Simulation summary

1. SnPtO₄ [#65]: PBEsol formation energy per atom -1.1 eV atom⁻¹
2. ordered Zr₂Al₀.₂₅In₀.₇₅ [#44]: r²SCAN formation energy per atom -0.4 eV atom⁻¹
3. Cs₂ThI₆ [#225]: BEEF-vdW formation energy per atom -1.7 eV atom⁻¹
4. CuAgIrBr₆ [#146]: r²SCAN+D3(BJ)-ATM (remark: doubtful: it includes the strain energy of another functional's geometry) formation energy per atom -0.6 eV atom⁻¹
5. BaSrTaNbO₆ [#216]: SevenNet-l3i5 (machine-learned potential) formation energy per atom -2.8 eV atom⁻¹
6. α-LiMgN [#216]: LDA formation energy per atom -0.9 eV atom⁻¹
7. CoCuSn₄ [#166]: SOGGA (remark: doubtful: it includes the strain energy of another functional's geometry) formation energy per atom -0.1 eV atom⁻¹
8. Fe₄Co [#69]: r²SCAN formation energy per atom -0.1 eV atom⁻¹
9. VRuRhZn [#216]: r²SCAN+SOC formation energy per atom -0.4 eV atom⁻¹
10. Y2AlN3 [C2/m]: r²SCAN formation energy per atom -1.5 eV atom⁻¹
11. ScCuSeS [#8]: r²SCAN formation energy per atom -1.4 eV atom⁻¹
12. Nb₄CrFeB₄ [#83]: OFR2 formation energy per atom -0.7 eV atom⁻¹